Calculated properties

According to HSE06, a C atom occupying a Si lattice site (CSi) in β-trisilicon tetranitride (total magnetization (μB): 0 for q = -2, 1 for q = -3) (remark: one charge is never the lowest (negative U)) has a transition level above valence band (-2/-3) of 5.38 eV and a transition level below conduction band (-2/-3) of 0.39 eV.
According to DD-RSH-CAM, the Mn interstitial (Mn_i) in Zn4SeS3 [P-43m, cubic] (ordered phase of the alloy) (remark: a lower state may be missing; less sure for a partly filled d or f shell; this method missed its lab check) has a transition level above valence band (+2/+1) of 3.01 eV and a transition level below conduction band (+2/+1) of 0.69 eV.
According to r²SCAN, an interstitial Ag in PSG, P/Si = 0.125 (ensemble mean over amorphous models, lowest-energy site in each) (remark: not checked against measurements; the glass is a bond-switching model; charge or spin leaves the guest in some cells; inside a band) has a transition level above valence band (+2/+1) of -0.81 eV.
According to DD-RSH-CAM, In on Zn's site in MgZn3Se4 [P-43m] (an ordered alloy) (remark: a lower state may be missing; this method missed its lab check) has a transition level above valence band (+1/-1) of 3.21 eV and a transition level below conduction band (+1/-1) of 0.17 eV.
According to HSE06, a C atom occupying an O lattice site (CO) in Aurivillius-phase strontium bismuth tantalum oxide [Cmc21, orthorhombic] (Wyckoff 8b site, 1-fold coordinated by Ta, mean neighbour distance 1.89 Å) (remark: an unsure finite-size correction; the host's gap is unsure) has a transition level above valence band (+6/-2) of 3.12 eV and a transition level below conduction band (+6/-2) of 0.64 eV.
At the r²SCAN level, a Mg atom occupying a Ge lattice site (MgGe) in α-quartz germanium(IV) oxide (total magnetization (μB): 1 for q = -1, 0 for q = -2) (remark: this method missed its lab check) shows a transition level above valence band (-1/-2) of 2.13 eV and a transition level below conduction band (-1/-2) of 2.09 eV.
According to HSE06, a Ru atom occupying a Si lattice site (RuSi) in hafnium(IV) silicate (HfSiO4) [I41/amd, tetragonal] (remark: less sure for a partly filled d or f shell; the host's gap may be too narrow) has a transition level above valence band (-3/-4) of 6.25 eV and a transition level below conduction band (-3/-4) of 1.00 eV.
According to HSE06, a N atom occupying an O lattice site (NO) in zircon-type ZrSiO4 (total magnetization (μB): 0 for q = +1, 1 for q = 0) (remark: one charge is never the lowest (negative U); the same atoms are lower as another defect) has a transition level above valence band (+1/0) of 1.48 eV and a transition level below conduction band (+1/0) of 4.98 eV.
According to HISS, a Re atom occupying an In lattice site (ReIn) in cubic indium monophosphide [F-43m, cubic] (total magnetization (μB): 2 for q = +2, 1 for q = +1) (remark: this method missed its lab check) has a transition level above valence band (+2/+1) of 0.28 eV and a transition level below conduction band (+2/+1) of 1.45 eV.
According to HSE06, a Ca atom occupying a Hf lattice site (CaHf) in hafnium zirconate (HfZrO4) [P-1, triclinic] (ordered phase of the alloy) (remark: the host's gap may be too narrow) has a transition level above valence band (0/-2) of 1.25 eV and a transition level below conduction band (0/-2) of 4.19 eV.
At the HSE06 level, the H interstitial (H_i) in B1 lead monoselenide (remark: a charge may not be stable; spin-orbit coupling matters here, and is left out; this method missed its lab check) shows a transition level above valence band (+1/-1) of 0.67 eV and a transition level below conduction band (+1/-1) of 0.05 eV.
According to G0W0 from r²SCAN + r²SCAN relaxation energies, an Au atom occupying a La lattice site (AuLa) in rhombohedral perovskite lanthanum aluminium oxide (remark: spin-orbit coupling matters here, and is left out; less sure for a partly filled d or f shell; r2SCAN misplaces the host's 4f levels; a charge may not be stable; an unsure finite-size correction; the host's gap may be too narrow; not converged with the cell's size; not checked against measurements) has a transition level above valence band (-3/-4) of 5.51 eV.